Formula & Symmetry & Case & Functional & Remark & Pressure coefficient of the transition level's height above the valence band (-1/-2) [meV/GPa] & Pressure coefficient of the transition level's depth below the conduction band (-1/-2) [meV/GPa] \\
\hline
rhombohedral LaAlO$_3$ & R$\bar{3}$c, #167 & vacancy–Hf complex ($\mathrm{V_{La}}$–$\mathrm{Hf_{Al}}$), lowest formation energy configuration for each q & DD-r2SCAN & rough, as the host's stress is far from linear; not checked against measurements & -4 & -4 \\